DFT results

compound	space group	functional	remark	ΔEf [eV atom⁻¹]
ordered Mg0.2Cd0.8S0.2Se0.8	R3m, #160	r2SCAN+rVV10+SOC	doubtful: it includes the strain energy of another functional's geometry	-0.88
PtNiGe2Si2	R-3m, #166	r2SCAN	-	-0.25
Ag2ZnSiTe4	I-4, #82	MS0	-	-0.18
ordered Ta0.5Nb0.5W0.5Mo1.5	Pm, #6	LAK	doubtful: it includes the strain energy of another functional's geometry	-0.10
TiHfNiAu	P4mm	SevenNet-l3i5 (machine-learned potential)	-	-0.40
ordered AgCl0.75Br0.25	I-42m, #121	PBEsol	-	-0.40
Ga2PAs	C2/m	r2SCAN	-	-0.33
CaCd3O4	Pmmm, #47	r2SCAN	-	-1.76